Q: What does DFT (PBE) give for HfPtS₂Se₂ in Pm (sheared by +2.25% between the [010] and [100] axes)?
A: The CBM effective mass is 0.50 m_e.

Q: What does DFT (PBE) give for Cs2O in R-3m (+1.5% shear strain between [0001] and [1-100])?
A: The CBM effective mass is 0.39 m_e.